DFT results

Task: estimate the LDA result for BaCa₃Al₈ (#156) (remark: doubtful: it includes the strain energy of another functional's geometry).
Answer: ΔEf -0.3 eV/atom

Q: What does GGA-PBEsol give for CdSnAsSb (#24)?
A: The bulk modulus B is 48 GPa.

Task: estimate the GGA-PBEsol result for BaLaTe₂ (#12).
Answer: cell volume per atom 36 A^3/atom

Q: What does optB88-vdW give for TaSe₂ (#166) ((0001) biaxial strain, ε = +3%)?
A: The lowest ω_opt(Γ) (< 0 if imaginary) is 128.9 cm⁻¹.

Q: What does GGA-PBEsol give for BeCdZnTe₂Se (#5) (remark: without LO-TO splitting)?
A: The highest phonon wavenumber at q = 0 (without LO–TO splitting) is 465 cm⁻¹.

Task: estimate the M11 result for HfGeO4 (I-4m2).
Answer: theoretical smallest valence-to-conduction band gap at the same k-point 10.98 eV

Q: What does HSE12s give for Y₄Zr₄Pb₃Sb (#107) (remark: doubtful)?
A: The mixing energy relative to YZrPb and YZrSb in the P4/nmm structure is -4.085 meV/atom.

Q: What does rSCAN give for NbAl₇ (#225)?
A: The cell volume per atom is 16 A^3/atom.

Q: What does PET-OMAD-S (machine-learned potential) give for Cd₃ZnSTe₃ (#160)?
A: The G_VRH is 16.55 GPa, the Young's modulus E in the Hill approximation is 44.26 GPa, the C11 is 71.39 GPa, the C12 is 32.98 GPa, the C13 is 29.95 GPa and the C33 is 80.13 GPa.

Task: estimate the LDA result for 2H-WSe₂ (#194) (-3% [0001] uniaxial strain).
Answer: strain energy Es 3.770 meV/atom and uniaxial tensile stress (negative in compression) -2.159 GPa

Q: What does rVV10 give for CaSnBr₄ (#12)?
A: The cell volume per atom is 33 A^3/atom.

Task: estimate the WC result for Ag4ZrTe3S (Cm) (on the lattice of Ag4TiTe3S).
Answer: theoretical bandgap 1.4 eV

Task: estimate the GGA-PBEsol result for Sr₂Cr₃As₂O₂ (#119).
Answer: cell volume per atom 16 A^3/atom

Q: What does PET-OMat-S (machine-learned potential) give for MoAgNi₂ (#139)?
A: The G_VRH is 42.22 GPa, the Young's modulus E in the Hill approximation is 118.1 GPa, the C11 is 292.5 GPa, the C12 is 103.4 GPa, the C13 is 187.2 GPa and the C33 is 209.1 GPa.

Q: What does GGA-PBEsol give for BAl₄As₅ (#82)?
A: The electron effective mass m* is 0.32 mₑ.

Q: What does rSCAN give for CsTaAs2 (I-42d) (remark: doubtful: the gap is so narrow that the bands may be inverted)?
A: The electron effective mass m* is 0.34 mₑ.